WC-type MoC, compare: mixture by LDA against the same mixture → LDA decomposition energy (compound minus competing-phase mixture) -79 meV/atom
SnBrF (space group P4/nmm) by r2SCAN+rVV10 → atomic volume 21.3 Å3/atom
K3Ni2F10 (space group Pmmm) by r2SCAN+U → ρ 2.73 g/cm3, energy relative to the most stable decomposition products 107 meV/atom, total density of states (TDOS) at E_F 0.04 per eV per atom
Cr2(CN2)3 (space group C2/m) by DFT-PBE → ρ 2.98 g/cm3, cohesive energy (E_coh) 5.81 eV per atom
BeGa2S4 (space group P-42m) by HSEsol → E_form -0.93 eV per atom
SnO (space group P6_3cm) by DFT-HSE06 → computed direct band gap 2.20 eV [expt.: SnO (P4/nmm): smallest direct gap = 2.27 eV]
Cs2TlInCl6 (space group Fm-3m) by r2SCAN+rVV10 → atomic volume 33.1 Å3/atom
Rb4BiSbCl12 (space group R-3) by DFT-HSE06 → computed band-gap energy 0.94 eV